DFT results

With DFT (r2SCAN), we obtain for SrIr2GaSi (space group P4/nmm) an interband contribution to ε2 at 0.5 eV of 34, an interband contribution to ε2 at 0.75 eV of 48, an interband contribution to ε2 at 1 eV of 36, an interband contribution to ε2 at 1.25 eV of 23, an interband contribution to ε2 at 1.5 eV of 21 and an interband contribution to ε2 at 2 eV of 21.
With DFT (r2SCAN), we obtain for BaB₂O₃(OH)₂ (space group No. 13) an energy separation ΔE to the next valence band of 0.00 eV.
In experiments on NaTaO3 (Pnma), the density is 7.127 g/cm³ (single crystal). Calculations on sodium tantalum oxide (space group No. 63) with DFT (r2SCAN) yield a calculated density of 7.11 g/cm^3.
Calculations on Cs₂UTa₃O₁₂ (space group No. 166) with DFT (r2SCAN) yield a density of states at the Fermi energy including spin-orbit interaction of 0.43 per eV per atom.
Calculations on Pt₃TeS₈ (space group No. 166) with r2SCAN+rVV10 yield a Pugh's ductility index (B/G) of 1.89, a longitudinal elastic wave velocity (vl) of 3.26 km/s, a transverse elastic wave velocity vt of 1.81 km/s, an average speed of sound of 2.02 km/s, a Debye temp. of 218 K and a minimal lattice thermal conductivity (k_min) of 0.50 W m⁻¹ K⁻¹.
Calculations on Sc2Mo2C3 (space group C2/m) with DFT (r2SCAN) yield a magnitude of e²qQ/h at the Mo site of 6.02 MHz and a highest Mo NQR frequency of 1.77 MHz.
With r2SCAN+rVV10, we obtain for GaPSe4 (space group P21/c) a 4s orbital population per Ga atom (occupied states) of 1.0, a barycentre of the filled part of the Ga 4s band referenced to the valence band edge Ev of -7.30 eV, a 4p orbital population per Ga atom (occupied states) of 1.7, a 3p orbital population per P atom (occupied states) of 3.0, a 4p orbital population per Se atom (occupied states) of 4.3 and a barycentre of the filled part of the Se 4p band referenced to the valence band edge Ev of -2.60 eV.
Calculations on CsRbHfSe₃ (space group No. 15) with r2SCAN+rVV10 yield a mean Bader effective charge QB of Cs of 0.81 e, a mean Bader effective charge QB of Rb of 0.80 e, a mean Bader effective charge QB of Hf of 2.05 e and a mean Bader effective charge QB of Se of -1.22 e.
With DFT (r2SCAN), we obtain for Y4AlGe4 (space group C2/m) an Y-4d N(EF) per eV per Y atom of 0.57, an Al-3p N(EF) per eV per Al atom of 0.13, a Ge-4s N(EF) per eV per Ge atom of 0.022 and a Ge-4p N(EF) per eV per Ge atom of 0.21.
Calculations on Nb2AuGa (space group P4/mmm) with DFT (r2SCAN) yield a width of the hyperbolic region of 0.00 eV and an avg. Im ε_inter for λ from 800 to 2500 nm of 39.
With r2SCAN+rVV10, we obtain for K₂NaAs (space group No. 194) a ΔHf of -0.52 eV per atom.
With DFT (r2SCAN), we obtain for Sc₂CuGa₈ (space group No. 123) a stiffness coefficient c11 of 145 GPa, a stiffness coefficient c12 of 41.1 GPa, a stiffness coefficient c13 of 63.4 GPa, a stiffness coefficient c33 of 143 GPa, a stiffness coefficient c44 of 33.3 GPa and a stiffness coefficient c66 of 32.3 GPa.